[r²SCAN ΔSCF on r²SCAN+rVV10 geometries] clean Si-Co-Si trilayer-terminated CoSi₂(111), surface Co atom (bonded to 7 Si, and to S of the adsorbate; 0.5 Å below the adsorbate-free surface's top heavy atom) beside intact adsorbed thiophene, surface concentration Γ = 0.91 nm⁻² (remark: its lab check passed, but had no case like this; its calibration, in a metal, may not carry over): cobalt 2p3/2 electron binding energy below the Fermi level after calibration against a single experimental peak = 778.48 eV
[r²SCAN ΔSCF on r²SCAN+rVV10 geometries] bare Co(0001), surface Co atom (bonded to 9 Co, and to O of the adsorbate; 0.1 Å above the adsorbate-free surface's top heavy atom; one of 2 alike) beside intact adsorbed MeCHO, coverage 1.19 per nm² (remark: its calibration, in a metal, may not carry over; about the mean of a spin-split line): cobalt 2p3/2 electron binding energy below the Fermi level after calibration against a single experimental peak = 778.32 eV